bare Mo(110) vs. amorphous Si₃N₄, NH₂ and NH densities 4.3 and 4.3 nm⁻², initial uptake of bis(ethylbenzene)molybdenum after the inhibitor pyridine (100 Pa; a full layer wherever it stays), precursor gas at 10 Pa / transition-state theory on rev-vdW-DF2//r²SCAN+rVV10 (no better than guessing on published processes) (remark: this method missed its lab check on sticking probabilities; first steps on ideal surfaces, not a film's selectivity; one patch of a glass that a learned potential made; the slab has a lower form; this approach missed its lab check on selectivity; uptake on Mo(110) may be too high; uptake on Si3N4 is rough) / log10 of the Mo(110)/Si₃N₄ uptake rate ratio at 150 °C 0.3 / log10 of the Mo(110)/Si₃N₄ uptake rate ratio at 250 °C 0.4 / log10 of the Mo(110)/Si₃N₄ uptake rate ratio at 350 °C 0.5